First-principles data

r2SCAN predicts that orthorhombic Al<sub>4</sub>NP<sub>2</sub>As in Pmm2, #25 (-0.5% uniaxial deformation along [001]) (remark: doubtful) has a mean clamped-ion dielectric constant of 7.681 and a zero-frequency electronic refractive index (directional average) of 2.771.
PBEsol predicts that BiNbO4 in P2/c has a mean clamped-ion dielectric constant of 6.995 and a zero-frequency electronic refractive index (directional average) of 2.645.
PBEsol gives ZnCdSSe in Pmc21 (remark: doubtful) a mean clamped-ion dielectric constant of 6.796 and a zero-frequency electronic refractive index (directional average) of 2.607.
r2SCAN predicts that Rb2Cd2F4BrCl in I4mm has a mean clamped-ion dielectric constant of 2.441, a zero-frequency electronic refractive index (directional average) of 1.562 and a birefringence (n<sub>e</sub> − n<sub>o</sub>) of 0.054.
PBEsol gives trigonal lithium rhodium sulfide (LiRhS<sub>2</sub>) in P-3m1, #164 (remark: doubtful) a mean clamped-ion dielectric constant of 14.65 and a zero-frequency electronic refractive index (directional average) of 3.827.
PBEsol predicts that monoclinic strontium cadmium selenide (SrCd<sub>5</sub>Se<sub>6</sub>) in C2/m, #12 (remark: doubtful) has a mean clamped-ion dielectric constant of 11.04 and a zero-frequency electronic refractive index (directional average) of 3.322.
PBEsol predicts that AlSbO4 in P21/c (on the lattice of ScSbO4) (remark: doubtful) has a mean clamped-ion dielectric constant of 4.855 and a zero-frequency electronic refractive index (directional average) of 2.203.
PBEsol gives cubic hafnium zirconium oxide (Hf<sub>3</sub>ZrO<sub>8</sub>) in P-43m, #215 a mean clamped-ion dielectric constant of 5.319, a zero-frequency electronic refractive index (directional average) of 2.306 and a birefringence (n<sub>e</sub> − n<sub>o</sub>) of 0.000.
r2SCAN+D3(BJ) predicts that monoclinic calcium hafnium oxide (Ca<sub>2</sub>Hf<sub>3</sub>O<sub>8</sub>) in C2/m, #12 (sheared by +1.5% between the [100] and [010] axes) has a mean clamped-ion dielectric constant of 3.600 and a zero-frequency electronic refractive index (directional average) of 1.897.
AK13 gives orthorhombic hafnium zirconate in Pmmn, #59 (superlattice with a 2 + 2 repeat) a mean clamped-ion dielectric constant of 4.855 and a zero-frequency electronic refractive index (directional average) of 2.203.
HLE16 predicts that monoclinic Ca<sub>4</sub>H<sub>6</sub>BrCl in C2/m, #12 ((010) in-plane biaxial strain of -0.75%) has a mean clamped-ion dielectric constant of 4.200 and a zero-frequency electronic refractive index (directional average) of 2.049.
PBEsol predicts that rhombohedral sodium lanthanum niobium oxide (NaLa<sub>2</sub>NbO<sub>6</sub>) in R3, #146 has a mean clamped-ion dielectric constant of 4.602, a zero-frequency electronic refractive index (directional average) of 2.145 and a birefringence (n<sub>e</sub> − n<sub>o</sub>) of -0.061.
AK13 gives rhombohedral potassium indium chloride (KInCl<sub>3</sub>) in R3, #146 ((0001) in-plane biaxial strain of +1%) a mean clamped-ion dielectric constant of 2.717 and a zero-frequency electronic refractive index (directional average) of 1.648.
LDA predicts that hexagonal KBrCl<sub>2</sub> in P6<sub>3</sub>/mmc, #194 has a mean clamped-ion dielectric constant of 2.849, a zero-frequency electronic refractive index (directional average) of 1.688 and a birefringence (n<sub>e</sub> − n<sub>o</sub>) of 0.620.
PBEsol predicts that tetragonal strontium silver sulfide (SrAg<sub>2</sub>S<sub>2</sub>) in I4<sub>1</sub>/amd, #141 has a mean clamped-ion dielectric constant of 6.744 and a zero-frequency electronic refractive index (directional average) of 2.597.
r2SCAN predicts that tetragonal francium sodium mercury sulfide (FrNaHgS<sub>2</sub>) in I-4m2, #119 (remark: doubtful) has a mean clamped-ion dielectric constant of 5.312 and a zero-frequency electronic refractive index (directional average) of 2.305.